Q: What does r2SCAN+rVV10 with HSE06 band edges give for a bilayer with PbFI on top of GaSe?
A: The CBO (PbFI − GaSe) is -0.874 eV.